[DFT-LDA] titanium niobium nitride (Ti₂Nb₃N₅) in No. 187, Hf-for-Ti substitution, 16.7% Hf: mean density of states in a window of roughly ±0.4 eV centred on E_F = 0.429 states/eV per atom
[PET-MAD-S 1.6+D3(BJ) (machine-learned potential)] Sb₂SSeTe in No. 160, sheet, 1 layer: energy of cleavage = 0.36 J m-2